Computed values

r2SCAN on HSE06 geometries predicts that the Ca-C pair (Ca_Hf–C_O) in baddeleyite-type hafnia (charge 0, spin 1, on the O site with 3 Hf at a mean 2.08 Å, about C1 symmetry, nucleus: C with 1 O at 1.33 Å, 3 Hf at 2.34 to 2.75 Å and 1 Ca at 2.42 Å, part of the defect and with the most spin) has a site spin magnetisation (Voronoi-cell integration) of 1.238 electrons.